First-principles data

At the harmonic transition-state theory on rev-vdW-DF2 level, the dissociation step AlH(N(CH3)3)(ad) → AlH(ad) + N(CH3)3(ad) on the Mo(110) slab (remark: this method missed its lab check on barriers) shows a log10 of the forward rate constant in s⁻¹ (200 °C) of 1.0, a log10 of the forward rate constant in s⁻¹ (300 °C) of 3.1, a log10 of the forward rate constant in s⁻¹ (400 °C) of 4.6 and a log10 of the backward rate constant in s⁻¹ (300 °C, per site at unit coverages) of 6.3.

According to harmonic transition-state theory on optB88-vdW//rev-vdW-DF2, Rh(acac)3* → Rh(CH3C(O)CHC(CH2)O)(acac)2* + H* on Rh(111) (acac: acetylacetonate) (remark: the same calculation in rev-vdW-DF2 missed its lab check on barriers) has a log10 of the forward rate constant in s⁻¹ (200 °C) of 8.9, a log10 of the forward rate constant in s⁻¹ (300 °C) of 9.6, a log10 of the forward rate constant in s⁻¹ (400 °C) of 10.1, a log10 of the backward rate constant in s⁻¹ (300 °C, per site at unit coverages) of 0.3 and a log10 of the reaction probability per collision from the gas (300 °C) of 0.0.

At the harmonic transition-state theory on RPBE//rev-vdW-DF2 level, the reaction RuOF* → RuF* + O* on Ru(0001) precovered with 3.9 O per nm² (1.02 nm² cell) shows a log10 of the forward rate constant in s⁻¹ (200 °C) of 9.7, a log10 of the forward rate constant in s⁻¹ (300 °C) of 10.3, a log10 of the forward rate constant in s⁻¹ (400 °C) of 10.7 and a log10 of the backward rate constant in s⁻¹ (300 °C, per site at unit coverages) of 8.3.